Task: estimate the transition-state theory on r²SCAN+rVV10 result for a single Cl adatom on monolayer WS2 (remark: this method missed its lab check on barriers; the prefactor is assumed, and may be tenfold off).
Answer: hop frequency per pathway in the easiest direction at 25 °C 9.4e+08 s⁻¹, hop frequency per pathway in the easiest direction at 100 °C 6.9e+09 s⁻¹, hop frequency per pathway in the easiest direction at 250 °C 7.2e+10 s⁻¹ and hop frequency per pathway in the easiest direction at 400 °C 2.9e+11 s⁻¹

Task: estimate the transition-state theory on r²SCAN+rVV10 result for an isolated In adatom on the bare NiAl(110) surface (remark: this method missed its lab check on barriers; only a scale, as the barrier is under 3 kT).
Answer: hop frequency per pathway in the easiest direction at 25 °C 2.4e+11 s⁻¹, hop frequency per pathway in the easiest direction at 100 °C 3.5e+11 s⁻¹, hop frequency per pathway in the easiest direction at 250 °C 5.3e+11 s⁻¹ and hop frequency per pathway in the easiest direction at 400 °C 6.6e+11 s⁻¹

Task: estimate the transition-state theory on PBEsol with r²SCAN+rVV10's prefactor result for an isolated molybdenum adatom on the (111) surface of gold subjected to 3% tensile biaxial strain (remark: not checked against measurements; the adatom is only metastable, as it can enter the surface; the adatom is metastable, as it's lower once it enters or rearranges the surface; functionals disagree on its spin).
Answer: hop frequency per pathway in the easiest direction at 25 °C 2.7e+10 s⁻¹ and hop frequency per pathway in the easiest direction at 100 °C 6.5e+10 s⁻¹

Q: What does transition-state theory on rev-vdW-DF2 give for a single Sn adatom on bare TiN(111), ending in Ti (remark: the same calculation in r2SCAN+rVV10 missed its lab check on barriers; the program warned about an electronic state)?
A: The hop frequency per pathway in the easiest direction at 25 °C is 1.3e+10 s⁻¹ and the hop frequency per pathway in the easiest direction at 100 °C is 3.4e+10 s⁻¹.